Computed values

| Formula | Case | Method | Remark | C_Q(¹⁷O) [MHz] |
|---|---|---|---|---|
| amorphous InGaZnO4 | O atom (bonded to 3 In and 1 Zn; 3.43 Å from the defect) at an O vacancy holding two H (charge +2; as one H on metal and a hydroxyl; the missing O was bonded to 1 In and 2 Ga; nearest metals Ga at 1.9 Å, Ga at 2.1 Å, In at 2.3 Å, Zn at 2.9 Å and Zn at 3.1 Å) | LAK on r2SCAN geometries | such values missed their lab check; a learned potential made the glass; includes a lasting rearrangement of the glass | -2.62 |